First-principles data

## LuScMn3FeC4 (C2)
PBEsol results
mean density of states in a window of roughly ±0.4 eV centred on E$_F$: 0.610 states/eV per atom
ΔH$_{mix}$ relative to LuScMn$_4$C$_4$ (F222) and LuScFe$_4$C$_4$ (F222): -5.262 meV/atom

## Nb2CN (P3m1), neutral H interstitial, 32-atom cell
r2SCAN results
mean density of states in a window of roughly ±0.4 eV centred on E$_F$: 0.350 states/eV per atom

## AlNiTe$_2$Br$_2$ (P$\bar{1}$)
r²SCAN-L results
mean density of states in a window of roughly ±0.4 eV centred on E$_F$: 0.323 states/eV per atom

## Co$_3$Ni$_4$Cu (P4mm)
PBEsol results
mean density of states in a window of roughly ±0.4 eV centred on E$_F$: 1.197 states/eV per atom
spin polarization near the Fermi level: -60.94 %
largest on-site spin moment: 1.724 μB

## LaRh$_6$Se$_8$ (R$\bar{3}$), phosphorus substituting for selenium (3-fold site), 1 of 16 replaced
r2SCAN results
mean density of states in a window of roughly ±0.4 eV centred on E$_F$: 0.430 states/eV per atom

## CoCuAl (P3m1)
PBEsol results
mean density of states in a window of roughly ±0.4 eV centred on E$_F$: 0.855 states/eV per atom
spin polarization near the Fermi level: -34.61 %
VRH shear modulus G: 59.57 GPa
Hill-averaged Young's modulus: 157.9 GPa
elastic stiffness constant C$_{11}$: 245.6 GPa
elastic stiffness constant C$_{12}$: 115.7 GPa

## Mn5Si3-type Zr$_5$Si$_3$ (P6$_3$/mcm), niobium substituting for zirconium (8-fold site), 1 of 20 replaced
HSE12 results
mean density of states in a window of roughly ±0.4 eV centred on E$_F$: 0.338 states/eV per atom

## L12 NbRu3 (Pm-3m), La substituting for Nb, 1 in 8
PBEsol results
mean density of states in a window of roughly ±0.4 eV centred on E$_F$: 1.132 states/eV per atom

## La$_4$RuCu$_3$ (Pmm2)
vdW-DF-cx results
mean density of states in a window of roughly ±0.4 eV centred on E$_F$: 0.867 states/eV per atom

## TaSn3S8 (C2/m)
HSE06+D3(BJ) results
mean density of states in a window of roughly ±0.4 eV centred on E$_F$: 0.123 states/eV per atom

## IrAl3 (P63/mmc), Bi substituting for Ir, 25% Bi
vdW-DF3-opt1 results
mean density of states in a window of roughly ±0.4 eV centred on E$_F$: 0.271 states/eV per atom

## TaC (P6$_3$/mmc), molybdenum substituting for tantalum, 1 of 18 replaced
rev-vdW-DF2 results
mean density of states in a window of roughly ±0.4 eV centred on E$_F$: 0.407 states/eV per atom

## ZrNb$_2$MoS$_8$ (P3m1), bismuth substituting for niobium (site 1 of 2), 1 of 6 replaced
rVV10 results
mean density of states in a window of roughly ±0.4 eV centred on E$_F$: 0.405 states/eV per atom
spin polarization near the Fermi level: -6.33 %
largest on-site spin moment: 0.328 μB

## Y$_2$PdAs$_2$ (P6$_3$mc)
r²SCAN-L results
mean density of states in a window of roughly ±0.4 eV centred on E$_F$: 0.211 states/eV per atom

## Y-124 (Ba$_2$YCu$_4$O$_8$), cobalt substituting for copper (site 1 of 2), dopant: Co, 12.5%
MS1 results
mean density of states in a window of roughly ±0.4 eV centred on E$_F$: 0.214 states/eV per atom
spin polarization near the Fermi level: -3.86 %
total spin magnetic moment of the cell: 2.257 μB
largest on-site spin moment: 1.791 μB

## Ti$_3$VC$_3$ (Cmcm), neutral interstitial titanium, calculated in a cell of 28 atoms
HISS results
mean density of states in a window of roughly ±0.4 eV centred on E$_F$: 0.289 states/eV per atom

## ScAgZn$_2$ (Fm$\bar{3}$m), lanthanum substituting for scandium, 1 of 8 replaced
WC results
mean density of states in a window of roughly ±0.4 eV centred on E$_F$: 0.417 states/eV per atom

## Pd7PtGe4Si4 (Cm), close pair
r²SCAN+D3(BJ) results
mean density of states in a window of roughly ±0.4 eV centred on E$_F$: 0.248 states/eV per atom

## CaLaN$_4$ (C2), neutral lanthanum monovacancy, calculated in a cell of 24 atoms
PBEsol results
mean density of states in a window of roughly ±0.4 eV centred on E$_F$: 0.442 states/eV per atom

## Hf3Co2CuAu2 (Ama2)
r2SCAN results
mean density of states in a window of roughly ±0.4 eV centred on E$_F$: 0.625 states/eV per atom
ΔH$_{mix}$ relative to Hf$_3$Co$_2$Au$_3$ (P$\bar{6}$2m) and Hf$_3$Co$_2$Cu$_3$ (P$\bar{6}$2m): -10.21 meV/atom

## TiTa$_2$W$_3$ (P4/mmm), molybdenum substituting for tantalum, 1 of 8 replaced
HSE12s results
mean density of states in a window of roughly ±0.4 eV centred on E$_F$: 0.866 states/eV per atom

## PtPd$_2$Te$_4$Se$_2$ (Cm), sulfur substituting for selenium (next to 3 Pd), 1 of 6 replaced
optB86b-vdW results
remark: doubtful: the average over energy may be far from the value at the Fermi level itself, and can even change the other way
mean density of states in a window of roughly ±0.4 eV centred on E$_F$: 0.409 states/eV per atom

## Sr$_2$MgAg$_3$Al$_4$ (P$\bar{4}$m2), neutral interstitial silver, calculated in a cell of 30 atoms
vdW-DF-C09 results
mean density of states in a window of roughly ±0.4 eV centred on E$_F$: 0.495 states/eV per atom

## Ba$_3$TaSn$_2$O$_9$ (P4/mmm)
rMS-RPBEl results
mean density of states in a window of roughly ±0.4 eV centred on E$_F$: 0.108 states/eV per atom

## Rh$_2$PdSb (I4/mmm)
HSE06 results
mean density of states in a window of roughly ±0.4 eV centred on E$_F$: 0.657 states/eV per atom

## WC-type RuB, antimony substituting for ruthenium, 1 of 18 replaced
r²SCAN+SOC results
mean density of states in a window of roughly ±0.4 eV centred on E$_F$: 0.273 states/eV per atom

## BaSr$_4$InAl$_5$ (P$\bar{6}$m2), tin substituting for aluminum (3-fold site), 1 of 20 replaced
r²SCAN+D3(BJ)-ATM+SOC results
mean density of states in a window of roughly ±0.4 eV centred on E$_F$: 0.530 states/eV per atom

## Sc$_2$Pt$_5$Ge (Pbam)
r2SCAN results
mean density of states in a window of roughly ±0.4 eV centred on E$_F$: 0.549 states/eV per atom

## AuCu$_{14}$Zn (Amm2), neutral copper monovacancy (site 1 of 7), calculated in a cell of 48 atoms
LDA results
mean density of states in a window of roughly ±0.4 eV centred on E$_F$: 0.292 states/eV per atom

## B11 TiAg (P4/nmm)
mBEEF results
mean density of states in a window of roughly ±0.4 eV centred on E$_F$: 0.525 states/eV per atom

## Ti5O9 (P-1)
PBEsol results
mean density of states in a window of roughly ±0.4 eV centred on E$_F$: 0.527 states/eV per atom
spin polarization near the Fermi level: 19.55 %
largest on-site spin moment: 0.309 μB

## Ni$_6$BSi$_2$ (P31m)
PBEsol results
mean density of states in a window of roughly ±0.4 eV centred on E$_F$: 0.492 states/eV per atom